| Compound | Space group | Case | Method | Remark | Maximum site-projected spin moment [μB] |
|---|---|---|---|---|---|
| orthorhombic Ca3Mn2O7 | Cmc2_1 | - | GGA-PBEsol | not the ground state | 2.456 |
| hexagonal U2N3 | - | (0001) face, slab thickness = 11.3 Å | HSEsol | - | 1.348 |